When SiH3SiH2 adsorbed on Ni-terminated δ-Ni2Si(100) (axes b < a < c) precovered with 5.7 Cl per nm² (1.05 nm² cell) is calculated with optB88-vdW//rev-vdW-DF2 (remark: the same calculation in rev-vdW-DF2 missed its lab check on clean surfaces; the layer rearranges into a higher form than its reference, and a lower one may exist; an adsorbate has partly split), the formation energy referenced to gas-phase SiH4 and H2 is -1.41 eV.
When CH3CH2CHC adsorbed on Mo/Si-terminated tetragonal MoSi2(110) is calculated with rev-vdW-DF2 (remark: this method missed its lab check), the formation energy referenced to gas-phase CH4 and H2 is 2.54 eV.
When CHCCHCHCHC adsorbed on N/Ti-terminated TiN(100) is calculated with RPBE//rev-vdW-DF2 (remark: the same calculation in rev-vdW-DF2 missed its lab check), the formation energy referenced to gas-phase CH4 and H2 is 11.13 eV.
When atomic H on Co–Si-terminated CoSi(100) in the presence of 4.3 adsorbed PF3 per nm² (1.17 nm² of surface per periodic cell) is calculated with r²SCAN+rVV10//rev-vdW-DF2 (remark: the same calculation in rev-vdW-DF2 missed its lab check on clean surfaces; the slab's lower magnetic state isn't used), the E_form (ref. H2(g)) is -0.31 eV and the change in adsorption energy relative to the clean surface (positive = weaker binding) is -0.03 eV.
When interstitial Na near the interface of SiO2 on Si3N4 (4.4 Å into the amorphous Si3N4 from interface 2, bonded to 4 N at charge +1, bonded to 4 N at charge -1, Fermi level at the VBM of amorphous Si3N4, against bcc Na) is calculated with HISS (remark: one site in one model; a hybrid's energy for a metal is a doubtful reference; not checked against measurements), the ΔEf, charge state +1 is -3.28 eV, the ΔEf, charge state 0 is 0.18 eV and the ΔEf, charge state -1 is 2.33 eV.
We ran HISS on interstitial H near the interface of GeO2 on Ge(110) (1.8 Å into the amorphous GeO2 from interface 2, bonded to 1 O at charge +1, bonded to 1 O at charge -1, Fermi level at the VBM of Ge, against H2 molecules) (remark: one site in one model; its depth differs with its charge; not checked against measurements) and found that its ΔEf, charge state +1 is -0.38 eV.
When the CH2NCH adsorbate on Pt(111) is calculated with rev-vdW-DF2 (remark: this method missed its lab check), the E_form (ref. CH4(g), NH3(g), H2(g)) is 2.36 eV.
We ran HISS on substitutional S on the O site near the interface of amorphous HfO2 on monolayer WS2 (3.0 Å into the amorphous HfO2 from interface 1, at a site bonded to 3 Hf, Fermi level at the VBM of monolayer WS2, against orthorhombic S8 and O2 molecules) (remark: one site in one model; includes a wider rearrangement of the stack; not converged with the cell's size; not checked against measurements) and found that its ΔEf, charge state +4 is 0.23 eV, its ΔEf, charge state +3 is 2.19 eV and its ΔEf, charge state +2 is 2.35 eV.